GW (G0W0 from r2SCAN) gives Ba3PdO4 (I4/mmm) a calculated energy gap of 3.29 eV.
DFT-PBEsol predicts that Ti2CuZn (Cmmm) has a calculated energy gap of 0.00 eV.
hybrid DFT (HSE06) predicts that Nb2W2MoC5 (P3m1) has a calculated energy gap of 0.00 eV.
hybrid DFT (HSE06) gives PbGe3 (I-42d) (at the lattice parameters of SnGe3) a calculated energy gap of 0.00 eV.